Computed values

Calculations on Nb₅ReNi₂B₆ [Amm2] with r2SCAN yield a net magnetization of 0.00 μB per atom.

With HSE06, we obtain for SrCdO₂ [Pmmn] a calculated Eg^dir of 3.40 eV.

Calculations on the (121) surface of Sr2TiTaO6 [I4/m] with r²SCAN+D3 yield a surface energy per unit area of 1.75 J/m^2.

With r2SCAN, we obtain for calcite-type gallium orthoborate [R3̄c] (temperature: 300) a LTC in the direction of easiest heat flow at room temperature from the phonon Boltzmann equation at the r2SCAN level of 17.47 W/m-K, a r2SCAN-BTE orientationally averaged lattice thermal conductivity at room temperature in the isotopically pure limit of 17.43 W/m-K, a 4-phonon to total scattering rate ratio for heat-carrying modes (phonon BTE, r2SCAN, 300 K) of 3.1 %, a phonon mean free path at 50% cumulative lattice thermal conductivity at room temperature (BTE, r2SCAN) of 38.7 nm, an aa component of the lattice thermal conductivity tensor at room temperature (BTE with r2SCAN force constants) of 16.91 W/m-K and a b-axis lattice thermal conductivity at room temperature from the Boltzmann transport equation with r2SCAN of 16.91 W/m-K.

Calculations on Ge2Te3 [R-3] (temperature: 300) with Boltzmann equation in r²SCAN+D4 yield a Tr(κL)/3 at room temperature from DFT (r2SCAN) and the Boltzmann transport equation of 0.55 W/m-K, a lattice thermal conductivity along the least conductive direction at room temperature (BTE, r2SCAN) of 0.29 W/m-K, a r2SCAN Boltzmann-transport lattice thermal conductivity anisotropy (highest/lowest direction) at room temperature of 2.40, a mean relative phonon linewidth at room temperature (BTE, r2SCAN) of 3.29 % and a relative coherence contribution to the lattice thermal conductivity at room temperature (BTE, r2SCAN) of 16.00 %.

With Meep, on r²SCAN, we obtain for W₂Os₂N [R3̄m] a 365 nm extinction ratio as a wire-grid polarizer of 48.6 dB and a transmission of the wire grid at 365 nm of 57 %.

With r2SCAN, we obtain for Ag₃SnGe₄P₆ [I4̄2m] a formation enthalpy of -0.03 eV atom⁻¹.

Calculations on HoTm₆S₈ [Fm3̄m] with r2SCAN yield a formation enthalpy of -2.32 eV atom⁻¹.

With r2SCAN, we obtain for the (010) SiTe₂O₈ surface [P2/c] a surface energy per unit area of 1.09 J/m^2.

Calculations on Nb₆IrAl [Pm3̄] with r²SCAN with the coupling to phonons yield a Sommerfeld constant γ from r2SCAN of 22.36 mJ/(mol K²).

With PBEsol, for the best-conducting or the mean polarisation, we obtain for TaNb₂N₄ [P4/mmm] (wavelength: 633, thickness: 10) (remark: above a zero of ε1 at 1.64 eV that is too damped to count) a lowest plasmon resonance energy (max-conductivity or avg. polarization) of 14.42 eV.

Calculations on K₁₄Cu₃₀Au₁₅ [P4/mmm] with PBEsol yield a net magnetization of 0.00 μB per atom.

Calculations on AgCuGeSe₃ [Cc] with HSE06 yield a calculated band gap of 0.45 eV.

With r2SCAN, we obtain for the (112̄) GeTeO₅ surface [C2/c] a surface energy per unit area of 0.98 J/m^2.

Calculations on Se₈S [C2] with HSE06 yield a calculated Eg^dir of 2.22 eV.

With r2SCAN, we obtain for BaW₂N₄ [Pmm2] (NM calculation) a volume per atom of 14.6 Å³ per atom.

With r2SCAN, we obtain for Zr₂O [P3̄1m] a volume per atom of 15.9 Å³ per atom.

With HSE06, we obtain for ScIn(OCN)2(OH)4 [P1] a volume per atom of 12.8 Å³ per atom.

With fully quasi-harmonic phonons in HSE06 (with r²SCAN's k-mesh correction), we obtain for SrLa₂Si₆ON₁₀ [P4bm] a full-QHA orientation-averaged linear expansion coefficient αL at room temperature with the HSE06 hybrid functional of 3.6 ppm/°C.

Calculations on SrPtPH [P2₁3] with r²SCAN+rVV10 yield a calculated band gap of 0.00 eV.

With r2SCAN, we obtain for the (210) ScZr₄Os₅ surface [P4/m] a surface energy per unit area of 2.76 J/m^2.

With r2SCAN, we obtain for the (010) Cs₂NaLiHfO₄ surface [P1̄] a surface energy per unit area of 0.29 J/m^2.

Calculations on ordered Ge₀.₅Si₀.₅As [R3m] with HSE06 with spin-orbit coupling where it matters, at 300 K yield a HSE06 density-of-states hole mass mdh of 0.38 m0.

With r²SCAN+rVV10, we obtain for Pd₅SnTe₂ [I4/mmm] a shear elastic modulus of 37 GPa and a Young's modulus E of 91 GPa.